Simulation summary

Calculations on an orthorhombic (Pca2_1) Hf0.5Zr0.5O2(001) ferroelectric capacitor with N-terminated TiN(111) electrodes at zero bias (8 cation planes thick, ordered alloy, rock-salt TiN strained to fit the film, abrupt single-domain model, polarization counted from cubic fluorite, with 1/2 O added and 1/2 H added for each outermost cation at its top interface) with TASK on r2SCAN+rVV10 geometries (remark: not checked against measurements; an electrode reconstructed; such voltages were far off in lab checks, mostly with the wrong sign) yield a built-in voltage (ΦBn,top − ΦBn,bottom)/q at D = 0 of -0.38 V.

With RPBE on r2SCAN+rVV10 geometries, we obtain for a short-circuited Mo(110)/Hf0.5Zr0.5O2(001)/Mo(110) capacitor with a polar Pca2_1 film (8 cation planes thick, ordered alloy, bcc Mo strained to fit the film, single domain, polarization counted from cubic fluorite, with Ge in place of all the outermost cations at its top interface) (remark: not checked against measurements; an interface reacted; such voltages were far off in lab checks, mostly with the wrong sign) a built-in voltage (ΦBn,top − ΦBn,bottom)/q at D = 0 of 0.46 V.